| Compound | Space group | System | Functional | Specific surface energy [J/m²] |
|---|---|---|---|---|
| rock-salt BaSe | Fm-3m | (001) surface, 13.1 Å film | PBEsol | 0.3 |